{"compound": "PtPd3Te8", "space_group": "P-3m1", "system": "Fe substituting for Pd (FePd) (site 2 of 2), site fraction 1/9", "method": "r2SCAN+rVV10", "ΔE_sub [eV]": 1.23}
{"compound": "CsKZnSn", "space_group": "Amm2", "system": "neutral antisite Cs on the K sublattice (CsK), 32-atom cell, μi = μi(pure element)", "method": "PET-OMat-S (machine-learned potential)", "defect formation energy [eV]": -0.06}
{"compound": "Pd4Au5", "space_group": "I4/mmm", "method": "PBEsol", "bulk modulus B0 [GPa]": 189}
{"compound": "ordered Cd0.625Hg0.375Te", "space_group": "P-4", "method": "HSE06", "calculated maximum gap around the Fermi energy [eV]": 0.876, "calculated energy gap between occupied and unoccupied states [eV]": 0.876}
{"compound": "laurionite-type SrHOI(010) slab", "system": "t_film = 10.5 Å", "method": "HSE06", "calculated minimum direct band gap [eV]": 4.346}
{"compound": "ordered In0.4Ga0.4Al0.2N", "space_group": "Cm", "system": "neutral interstitial N (N(i)), 30-atom cell, μi = μi(pure element)", "method": "PBEsol", "defect formation energy [eV]": 3.64}
{"compound": "Mg5AgIn4(110) slab", "space_group": "P4/mmm", "system": "t_film = 4.6 Å", "method": "PBEsol", "remark": "doubtful", "workfunction [eV]": 3.91}
{"compound": "GeO (germanous oxide)", "system": "Al substituting for Ge (AlGe) in a sheet, 25% Al doping", "method": "HISS", "calculated energy gap between occupied and unoccupied states [eV]": 1.750, "total magnetization of the cell [μB]": 1, "max. atomic spin moment ms [μB]": 0.103}
{"compound": "Mg2Rh2Al(100) slab", "space_group": "P4/mbm", "system": "t_film = 6.3 Å", "method": "PBEsol", "surface energy σ [J/m2]": 1.96}
{"compound": "MgScZr2", "space_group": "Pmm2", "system": "neutral antisite Mg on the Sc sublattice (MgSc), 32-atom supercell", "method": "HSE06", "density of states N(E) averaged over approximately EF ± 0.4 eV [states/eV per atom]": 0.762}
{"compound": "Y3ScIn4(110) slab", "space_group": "P4/mmm", "system": "t_film = 10.3 Å", "method": "HSE06", "workfunction [eV]": 3.64}
{"compound": "FeAl6Ge2", "space_group": "P-62m", "method": "v2-sregTM", "density of states N(E) averaged over approximately EF ± 0.2 eV [states/eV per atom]": 0.304}